Simulation summary

Crystal & Symmetry & Theory & Result \\
\hline
Ca₃MgNi₂ & C2/m & r²SCAN+rVV10 & main component Vzz of the EFG tensor at Mg -1.92 ×10²¹ V/m²; Mg quadrupolar asymmetry parameter ηQ 0.55; unsigned quadrupole coupling constant (QCC) of Mg 9.24 MHz; highest zero-field quadrupole resonance frequency of the Mg nuclei 2.63 MHz \\
Mg₂NiIn & P4/mmm & r²SCAN & formation energy -0.12 eV atom⁻¹ \\
PdPt2Cu & P4/mmm & r²SCAN & maximum ρλ over the transport axes 7.05 ×10⁻¹⁶ Ω m²; transport spin polarization 2 % \\
C₂₂H₁₆Ag₄N₁₄O₁₂ & P1̄ & r²SCAN+rVV10 & CBM effective mass 5.00 m_e \\
Mg₂PdBi₂ & Ibam & HSE & calculated VBM–CBM gap 0.00 eV \\
HfTiNiIr & F4̄3m & r²SCAN & atomic volume 15.5 Å^3/atom \\
EuSbO₄ & P2₁/c & r²SCAN & formation energy -2.33 eV atom⁻¹ \\
K₃VO₄ & I4̄2m & r²SCAN & formation energy -2.30 eV atom⁻¹ \\
C₇H₇LiO₄ & P2₁/c & r²SCAN with spin–orbit coupling & energy separation of the spin-split valence bands 0.00 meV; valence-band spin-splitting strength αv 0.00 eV Å; SOC-induced conduction-band spin splitting 0.00 meV; conduction-band spin-splitting coefficient α 0.00 eV Å \\
W₆Mn₇ & R3̄m & r²SCAN & N(EF) with SOC 0.71 per eV per atom; E_coh (SOC) 5.14 eV atom⁻¹ \\
Sc₄InGaC₂ & P6̄m2 & r²SCAN & atomic volume 17.9 Å^3/atom \\
Mn₂Ni₃Ir₃ & Pmmm & r²SCAN & maximum ρλ over the transport axes 17.3 ×10⁻¹⁶ Ω m²; transport spin polarization 3 % \\
CdZnCl₄ & C2/m & r²SCAN+rVV10 & atomic volume 22.8 Å^3/atom \\
Ti₃O₃N₂ & Cm & HSE & calculated VBM–CBM gap 2.98 eV \\
TlCdPuCl6 & P-31c & r²SCAN+rVV10 & density of states effective mass for electrons 15 m_e; conduction band effective density of states Nc at 300 K 1.5e+21 cm⁻³; energy separation to the next conduction band of the same spin 0.00 eV; E_CBM(opposite spin) − E_CBM 1.51 eV; m*_DOS,h 24 m_e; valence band effective density of states Nv at 300 K 3e+21 cm⁻³ \\
Rb₂BaOsO₄ & I4̄ & r²SCAN & density of states effective mass for electrons 0.73 m_e; conduction band effective density of states Nc at 300 K 1.6e+19 cm⁻³; energy separation to the next conduction band of the same spin 3.23 eV; E_CBM(opposite spin) − E_CBM 0.56 eV; hole effective mass 16 m_e; m*_DOS,h 14 m_e \\
Sc3S2 & R-3c & r²SCAN & density of electronic states at εF 0.73 per eV per atom \\
Mg6PtAu & R-3m & r²SCAN & formation energy -0.44 eV atom⁻¹ \\
NbCo7 & Fm-3m & r²SCAN & imaginary part of the dielectric constant due to interband transitions at 0.5 eV 66; imaginary part of the dielectric constant due to interband transitions at 0.75 eV 60; imaginary part of the dielectric constant due to interband transitions at 1 eV 51; imaginary part of the dielectric constant due to interband transitions at 1.25 eV 59; imaginary part of the dielectric constant due to interband transitions at 1.5 eV 46; imaginary part of the dielectric constant due to interband transitions at 2 eV 33 \\
Na₂TlTbCl₆ & R3 & r²SCAN+rVV10 & mh (∥ ab) 3.8 m_e; hole effective mass along [001] 6.0 m_e \\
Ni₂AlSi₃ & C222₁ & r²SCAN & atomic volume 12.9 Å^3/atom \\
Cs₃PaTe₄ & Cmmm & r²SCAN+rVV10 & 11 component of the elastic stiffness tensor in Voigt notation 29.3 GPa; 12 component of the elastic stiffness tensor in Voigt notation 16.5 GPa; 13 component of the elastic stiffness tensor in Voigt notation 17.8 GPa; 22 component of the elastic stiffness tensor in Voigt notation 28.3 GPa; 23 component of the elastic stiffness tensor in Voigt notation 8.0 GPa; 33 component of the elastic stiffness tensor in Voigt notation 35.4 GPa \\
Sc₈CAs₃S₃ & R3̄m & r²SCAN & mean atoms-in-molecules (AIM) basin volume for Sc 12.4 Å^3; mean atoms-in-molecules (AIM) basin volume for C 19.2 Å^3; mean atoms-in-molecules (AIM) basin volume for As 30.9 Å^3; mean atoms-in-molecules (AIM) basin volume for S 27.2 Å^3 \\
NbMnFeSi & F4̄3m & HSE & calculated VBM–CBM gap 0.96 eV \\